When a (100) film of CaMgGa2Al (about 11 Å thick, with In for the outermost Al) is calculated with DFT (LDA), the E_vac − EF is 4.14 eV.